Formula  Case  Theory  Remark  Result
RuO(cymene) adsorbed on Ru(10-11)  cymene: p-cymene  rev-vdW-DF2  an adsorbate's ring lies on the surface, and has nearly left its metal  net Bader charge on the adsorbate -0.97 e; work function change on adsorption (one adsorbate per 1.59 nm²) -0.98 eV; highest harmonic wavenumber of the adsorbate 3036 cm-1
NH2 adsorbate on Rh(111) with a preadsorbed Me-amd density of 2.5 nm⁻²  1.57 nm² cell, Me-amd: N,N'-dimethylacetamidinate  rev-vdW-DF2  -  net Bader charge on the adsorbate -0.28 e; work function change on adsorption -0.09 eV; highest harmonic wavenumber of the adsorbate 3402 cm-1
NH2 on GaN(0001) carrying Cl at a 3:4 ratio to the top Ga atoms  molecularly adsorbed at 0.95 per nm²  r2SCAN+rVV10  distant slab atoms move, so it may depend on the cell's size; the slab has an unscreened polarization field  net Bader charge on the adsorbate -0.04 e; vacuum level shift on adsorption -0.12 eV; magnitude of the adsorbate's Hirshfeld spin moment 0.69 μB
atomic H adsorbed on Al/Ni-terminated NiAl(110) precovered with 1.2 iPr-amd per nm²  1.64 nm² cell, iPr-amd: N,N'-diisopropylacetamidinate  rev-vdW-DF2  -  net Bader charge on the adsorbate -0.42 e; work function change on adsorption -0.02 eV; highest harmonic wavenumber of the adsorbate 1089 cm-1
Al(CH3CH(CH2)CH3)3 adsorbed on Al-terminated RuAl(100) precovered with 11.2 F per nm²  in-plane cell area 1.61 nm²  rev-vdW-DF2  the surface itself rearranges; an adsorbed state may be short-lived; only a state on top of the layer, and a chemisorbed one may have been missed; the search may have missed a lower arrangement of the layer  net Bader charge on the adsorbate 1.00 e; work function change on adsorption -0.80 eV; highest harmonic wavenumber of the adsorbate 3048 cm-1
Ru(CO)4 adsorbed on Ru/Si-terminated CsCl-type RuSi(110) precovered with 3.1 N(CH3)2 per nm²  in-plane cell area 0.97 nm²  rev-vdW-DF2  the surface itself rearranges  net Bader charge on the adsorbate -0.78 e; work function change on adsorption 1.14 eV; highest harmonic wavenumber of the adsorbate 1975 cm-1
Mo(CO) adsorbed on C-precovered Mo(110) with 11.6 C atoms per nm²  in-plane cell area 1.12 nm²  rev-vdW-DF2  the surface itself rearranges; the layer rearranges into a lower form than its reference; the layer has a lower arrangement that the search missed; the search may have missed a lower arrangement of the layer; may include a further rebuilding of the surface  net Bader charge on the adsorbate 0.15 e; work function change on adsorption 0.24 eV; highest harmonic wavenumber of the adsorbate 1572 cm-1
ZrCp(NMe2)3 adsorbed on hydroxylated bixbyite In2O3(111), with 3.4 bridging OH per nm²  molecularly adsorbed at 0.56 per nm²  r2SCAN+rVV10  a bond of the surface opens  net Bader charge on the adsorbate 0.15 e; vacuum level shift on adsorption -0.24 eV
SiCl4* on Co/Si-terminated CoSi(100) with 1.9 EtCp/nm²  in-plane cell area 1.56 nm²  rev-vdW-DF2  -  net Bader charge on the adsorbate -0.06 e; work function change on adsorption -0.08 eV; highest harmonic wavenumber of the adsorbate 588 cm-1
atomic H adsorbed on Ir(211) precovered with 9.1 H per nm²  1.09 nm² cell  rev-vdW-DF2  -  net Bader charge on the adsorbate -0.13 e; work function change on adsorption -0.03 eV; highest harmonic wavenumber of the adsorbate 1390 cm-1
AlMe2(OiPr) adsorbed on fluorinated rutile TiO2(110), with 5.2 terminal F and 5.2 bridging F per nm²  coverage 0.87 per nm², intact  r2SCAN+rVV10  the surface is metastable, as it has a lower form; at best metastable, as a reacted form is lower in r2SCAN+rVV10; a bond of the surface opens  net Bader charge on the adsorbate 0.41 e; vacuum level shift on adsorption -1.13 eV
Al(CH3COCHCOCH3) on the Pt(111) slab  acac: acetylacetonate  rev-vdW-DF2  -  net Bader charge on the adsorbate 1.41 e; work function change on adsorption (one adsorbate per 1.29 nm²) -1.34 eV; highest harmonic wavenumber of the adsorbate 3122 cm-1
CH3/NiSi2(111) (Si termination, CH2CHCH2 precoverage 5.2 nm⁻²)  in-plane cell area 1.15 nm²  rev-vdW-DF2  the surface itself rearranges; the layer has a lower arrangement that the search missed; the search may have missed a lower arrangement of the layer  net Bader charge on the adsorbate -0.62 e; work function change on adsorption 0.13 eV; highest harmonic wavenumber of the adsorbate 3054 cm-1
atomic H adsorbed on Si-terminated C54-TiSi2(111) precovered with 10.3 CH3 per nm²  in-plane cell area 1.36 nm²  rev-vdW-DF2  the surface itself rearranges; the layer rearranges into a lower form than its reference; the layer has a lower arrangement that the search missed; may include a further rebuilding of the surface  net Bader charge on the adsorbate -0.66 e; work function change on adsorption 0.01 eV; highest harmonic wavenumber of the adsorbate 1577 cm-1
SiFI adsorbed on the (110) facet of tetragonal-phase MoSi2 terminated by molybdenum and silicon  -  rev-vdW-DF2  some starts fell apart, so it may be short-lived  net Bader charge on the adsorbate -0.22 e; work function change on adsorption (one adsorbate per 1.25 nm²) 0.16 eV; highest harmonic wavenumber of the adsorbate 808 cm-1
SiH3N(CH3)2* on iPr-DAD-precovered Si-terminated CoSi2(111) (0.7 iPr-DAD per nm²)  1.49 nm² cell, iPr-dad: 1,4-diisopropyl-1,4-diazabutadiene  rev-vdW-DF2  it may split as it lands  net Bader charge on the adsorbate -0.06 e; work function change on adsorption -0.53 eV; highest harmonic wavenumber of the adsorbate 3022 cm-1
NiCp(NO) adsorbed on Ni-terminated δ-Ni2Si(100) (axes b < a < c) precovered with 22.9 Ni per nm²  1.05 nm² cell  rev-vdW-DF2  -  net Bader charge on the adsorbate -0.55 e; work function change on adsorption -0.42 eV; highest harmonic wavenumber of the adsorbate 3117 cm-1
CH3N(CH2)CH2CH2N(CH3)CH3 on the Al-terminated (10-11) surface of Ni2Al3  -  rev-vdW-DF2  -  net Bader charge on the adsorbate -1.02 e; work function change on adsorption (one adsorbate per 1.21 nm²) -1.21 eV; highest harmonic wavenumber of the adsorbate 3016 cm-1
CH3N(CH3)CHC(CH2)O on a NiSi(010) surface terminated by both Ni and Si atoms (indexed with b < a < c)  -  rev-vdW-DF2  -  net Bader charge on the adsorbate -1.38 e; work function change on adsorption (one adsorbate per 1.16 nm²) -1.24 eV; highest harmonic wavenumber of the adsorbate 3081 cm-1
HCOOH on the bare GaAs(110) surface  molecularly adsorbed at 0.74 per nm²  r2SCAN+rVV10  -  net Bader charge on the adsorbate -0.04 e; vacuum level shift on adsorption -0.43 eV